{"compound": "CdSe0.4375S0.5625/CdSe, (001) orientation, at the in-plane lattice constant of GaSb", "method": "HSE06 + spin-orbit coupling", "conduction band offset of CdSe with respect to CdSe0.4375S0.5625 [eV]": -0.063, "valence band offset of CdSe0.4375S0.5625 with respect to CdSe [eV]": -0.183, "theoretical band gap E_g of CdSe0.4375S0.5625 [eV]": 1.634, "theoretical band gap E_g of CdSe [eV]": 1.388}
{"compound": "Ta(110)/thortveitite-type Y2Si2O7(110) stack", "method": "r2SCAN+rVV10", "remark": "this method failed its lab check", "separation work [J/m²]": 1.53, "min(W_sep, 2γ_metal) [J/m²]": 1.53, "θ_c [deg]": 118}
{"compound": "cubic Au(111) on top of hexagonal WS2(0001)", "method": "r2SCAN+rVV10", "remark": "this method failed a lab check: work of separation", "ideal work of separation (W_sep) [J/m²]": 0.57}
{"compound": "monoclinic Pb2O3(100) on top of cubic GaAs(110)", "method": "r2SCAN+rVV10", "ideal work of separation (W_sep) [J/m²]": 1.08, "shortest nearest-neighbour distance across the interface [Å]": 1.75, "interface dipole (ID) [eV]": 0.17}
{"compound": "F-43m AlSb(100) on F-43m InAs(100), fit 3", "method": "r2SCAN+rVV10", "remark": "this method missed its lab check", "conduction band offset of AlSb with respect to InAs [eV]": 1.46, "measured": "the interface of AlSb with InAs: conduction band offset 1.35 eV (AlSb's edge is the higher, InAs Gamma minimum to AlSb X minima)"}
{"compound": "trigonal Nd2O2Se(01-11) on top of tetragonal LaCuOSe(101)", "method": "r2SCAN+rVV10", "ideal work of separation (W_sep) [J/m²]": 0.57, "shortest nearest-neighbour distance across the interface [Å]": 2.41, "interface dipole (ID) [eV]": -0.23}
{"compound": "Au(111)/Fe2P-type Pd2Si(10−11) stack", "method": "r2SCAN+rVV10", "separation work [J/m²]": 2.16, "min(W_sep, 2γ_metal) [J/m²]": 2.16, "θ_c [deg]": 40, "interfacial distance [Å]": 1.85}
{"compound": "hexagonal Nb3S4(11-20) on top of monoclinic Ta2O5(110)", "method": "r2SCAN+rVV10", "remark": "this method failed a lab check: work of separation", "ideal work of separation (W_sep) [J/m²]": 0.82}
{"compound": "amorphous SiO2/largely crystalline HfO2 with an oxide layer whose cations are 75% In and 25% Ge", "method": "r2SCAN with HSE06's opening", "remark": "a learned potential made the glass", "theoretical band gap of the slab [eV]": 3.999}
{"compound": "2D heterostructure InSe/MoS2", "method": "r2SCAN+rVV10 with HSE06 band edges", "remark": "this method failed a lab check: barrier for holes", "valence band offset of MoS2 with respect to InSe [eV]": 0.203}
{"compound": "cubic TbMg(110) contact on orthorhombic GdScO3(100)", "method": "r2SCAN+rVV10 with HSE06 band edges", "remark": "this method failed a lab check: a barrier's change between two metals on one substrate; 4f levels left out", "φ_Bn [eV]": 1.63, "φ_Bp [eV]": 4.65}
{"compound": "Pt2Ga3 on O-terminated diamond(110)", "method": "r2SCAN with HSE06 band edges", "remark": "this method failed its lab check", "φ_Bn [eV]": 3.48, "φ_Bp [eV]": 1.82}
{"compound": "Be on diamond(110)", "method": "r2SCAN with HSE06 band edges", "remark": "this method failed its lab check", "φ_Bn [eV]": 4.26, "φ_Bp [eV]": 1.04}
{"compound": "Fm-3m NbN(100) on F-43m BeS(100)", "method": "r2SCAN+rVV10", "remark": "this method failed a lab check: work of separation", "ideal work of separation (W_sep) [J/m²]": 1.46}
{"compound": "Ru on ZnSe(110)", "method": "r2SCAN with HSE06 band edges", "remark": "this method failed a lab check: a barrier's change between two contacts on one III–V crystal; this method failed a lab check: a barrier's change between two nitrides or other such compounds on Si or Ge", "φ_Bn [eV]": 0.68, "φ_Bp [eV]": 1.61}
{"compound": "a-Be2Ga2O5 gate dielectric on InP", "method": "dielectric-dependent PBE0", "remark": "a learned potential made the glass; this method failed its lab check", "theoretical forbidden gap width of the dielectric [eV]": 5.959}